Computed values

| Formula | System | Theory | Remark | NQCC C_Q for Ga-71 [MHz] |
|---|---|---|---|---|
| low-density a-InGaZnO4 model with ρ = 5.53 g·cm⁻³ | Ga atom (bonded to 4 O at 1.84 to 1.90 Å), defect-free, quenched sample 3 | HSE06 on r2SCAN geometries | such values missed their lab check; a learned potential made the glass | -16.4 |